Nb3N2 in R-3m, no. 166, +3% biaxial (0001) strain at constant perpendicular cell length by DFT (PBE) -> mean distance to the nearest neighbour 2.211 Å, shortest distance from Nb to its first shell of neighbours 2.199 Å, longest distance from Nb to its first shell of neighbours 2.260 Å
RbLiTa2O6 in R32, no. 155, keeping the KLiTa2O6 lattice by DFT (PBE) -> mean distance to the nearest neighbour 2.095 Å, mean distance from the Rb site to its 12 nearest neighbours 2.803 Å
Al4As3Sb in Pmm2, no. 25, keeping the Ga4As3Sb lattice by DFT (PBEsol) -> mean distance to the nearest neighbour 2.476 Å, mean distance from the Al site to its 4 nearest neighbours 2.503 Å
Ca3Zn4P4 in Immm, no. 71, keeping the Ca3Zn4As4 lattice by DFT (PBEsol) -> mean distance to the nearest neighbour 2.625 Å, mean distance from the P site to its first shell of neighbours 2.727 Å
CdHgZn2S4 in P3m1, no. 156, -3% biaxial (0001) strain at constant perpendicular cell length by DFT (PBE) -> mean distance to the nearest neighbour 2.390 Å, shortest distance from Cd to its first shell of neighbours 2.488 Å, longest distance from Cd to its first shell of neighbours 2.496 Å
GaAlSb2 in Pm, no. 6, +1.6% [010] uniaxial strain, lateral dimensions fixed by DFT (PBEsol) -> mean distance to the nearest neighbour 2.661 Å, shortest distance from Ga to its first shell of neighbours 2.651 Å, longest distance from Ga to its first shell of neighbours 2.679 Å
TiRu in Pm-3m, no. 221, keeping the HfRu lattice by r2SCAN meta-GGA -> mean distance to the nearest neighbour 2.793 Å, mean distance from the Ti site to its 8 nearest neighbours 2.793 Å
In2GaP3 in P3m1, no. 156, keeping the In2GaAs3 lattice by DFT (PBE) -> mean distance to the nearest neighbour 2.576 Å, mean distance from the P site to its 4 nearest neighbours 2.621 Å
MgTiS3 in P1, no. 1, applied [100]–[010] shear of +1.5% by r2SCAN meta-GGA -> mean distance to the nearest neighbour 2.371 Å, shortest distance from Mg to its first shell of neighbours 2.453 Å, longest distance from Mg to its first shell of neighbours 2.675 Å
HfWSe2Te2, two-dimensional crystal by r2SCAN meta-GGA -> mean distance to the nearest neighbour 2.644 Å, height between the outermost atoms 3.442 Å, lattice constant a 3.655 Å, lattice constant b 6.324 Å, mean distance from the W site to its 6 nearest neighbours 2.676 Å
BiSb3Se4Te2, sheet, +0.8% biaxial strain in its plane by DFT (PBE) -> mean distance to the nearest neighbour 2.857 Å, height between the outermost atoms 7.198 Å, shortest distance from Sb to its first shell of neighbours 2.712 Å, longest distance from Sb to its first shell of neighbours 3.147 Å
IrPtSi2 in Pmn21, no. 31, applied [010]–[100] shear of +4.5% by DFT (PBEsol) -> mean distance to the nearest neighbour 2.395 Å, shortest distance from Pt to its first shell of neighbours 2.400 Å, longest distance from Pt to its first shell of neighbours 2.984 Å